According to PBE, rock-salt HfN(110) surface in Fm-3m (4.8 Å thick) has a density of states within about 0.2 eV of the Fermi energy of 0.664 states/eV per atom.
According to PBEsol, ordered In0.5Ga0.5S in Pmn2_1 (remark: doubtful) has a lattice parameter b of 4.445 Å and a shortest interatomic distance of 2.309 Å.
At the r²SCAN level, PdNiSi2(100) surface in Pmn2_1 (6.8 Å thick) shows a density of states within about 0.2 eV of the Fermi energy of 0.412 states/eV per atom.
At the PBE level, Zn at the Si position (ZnSi) in Ba3Al3SiGe2 in R32 (1 out of 4) shows a lattice parameter along the a axis of 7.591 Å, a lattice parameter c of 15.50 Å, an avg. dopant–NN distance (3 neighbors) of 2.506 Å and a relative change in volume per atom of 0.874 %.
According to RPBE, ScCoTe(110) surface in F-43m (8.4 Å thick) (remark: doubtful: it includes the strain energy of another functional's geometry) has a surface energy of 0.96 J/m^2.
At the PET-OMat-S (machine-learned potential) level, InGaNAs in R3m shows an incompressibility of 66 GPa.
According to PBE0@PBE, ordered Sn0.5Si0.5O2(110) surface in C222_1 (15.3 Å thick) has an ionization potential of 10.06 eV.
According to PBE, Pb4SOSeTe in P2/m has an atomic volume of 28.2 Å³/atom.
According to PBE+D3(BJ), a neutral missing Nb atom (VNb) in NbWSe4 in P-6m2 (calculated in a cell of 54 atoms) has a density of states within about 0.4 eV of the Fermi energy of 0.355 states/eV per atom.
At the LDA level, CdO in Fm-3m shows a polycrystalline Poisson's ratio ν (Hill average) of 0.340, a polycrystalline longitudinal elastic wave velocity vl of 5.366 km/s, a polycrystalline shear wave velocity of 2.642 km/s and a Debye characteristic temperature from elastic data of 379.9 K. Experimentally, CdO (Fm-3m) has a Debye temperature of 255 K (NaCl structure, diffraction, divalent-ion scattering factors, X-ray Debye-Waller factors).
At the PBEsol level, Bi substituting for Si in Hf2CSi in Pmn21 (1 in 8) shows a ΔE_sub of 1.02 eV.
At the PET-OMat-S (machine-learned potential) level, I at the S position (IS) in ordered W0.5Mo0.5S0.5Te1.5 in P3m1 (1 out of 4) (remark: doubtful: it includes the strain energy of another functional's geometry) shows a ΔE_sub of 1.07 eV.
At the revPBE level, ordered ZnSe0.75S0.25 in P-43m shows an excess enthalpy over a mechanical mixture of F-43m ZnS and F-43m ZnSe of 7.389 meV per atom.
At the SevenNet-l3i5 (machine-learned potential) level, In2CO(11-20) surface in P3m1 (7.4 Å thick) shows a surface energy of 0.94 J/m^2.
According to r2SCAN+SOC, NaTh3(111) surface in Pm-3m (11.4 Å thick) (remark: doubtful) has a density of states within about 0.2 eV of the Fermi energy of 1.275 states/eV per atom.
At the PET-OMat-S (machine-learned potential) level, TiVSi4 in F222 shows a G_Hill of 119.8 GPa and an aggregate Young's modulus Y (VRH) of 286.5 GPa.